InBAs2 (P-4m2), +1.5% biaxial strain in the (001) plane by PBE => N(E) within ~0.2 eV of E$_{F}$ 0.048 states/eV per atom, strain-induced change in total energy 3.480 meV/atom, average of the two in-plane principal stresses (tension taken as positive) 1.774 GPa
LaCuO3 (R-3c) by WC => N(E) within ~0.2 eV of E$_{F}$ 0.275 states/eV per atom